Simulation summary

At the r²SCAN+rVV10 level, BiSnGeO5 [P21, no. 4] shows a net magnetic moment μ of 0.0 μB/atom.

According to vdW-DF3-opt2, SbTeSe [C2/m, no. 12] has a net magnetic moment μ of 0.0 μB/atom.

According to r²SCAN+rVV10, Rh2Pd3Bi4 [Cmcm, no. 63] has a net magnetic moment μ of 0.0 μB/atom.

At the r²SCAN level, LuCoC [P4/nmm, no. 129] shows a net magnetic moment μ of 0.7 μB/atom.

At the r²SCAN level, Ti3RuGa2Ge3 [P21, no. 4] (remark: the magnetic order is undecided) shows a net magnetic moment μ of 0.0 μB/atom.

At the r²SCAN+rVV10 level, NiSe2 [P-3m1, no. 164] shows a net magnetic moment μ of 0.0 μB/atom.

According to r²SCAN, NbGe3 [P-1, no. 2] has a net magnetic moment μ of 0.0 μB/atom.

According to r²SCAN+rVV10, LaInSe3 [Cmcm, no. 63] has a net magnetic moment μ of 0.0 μB/atom.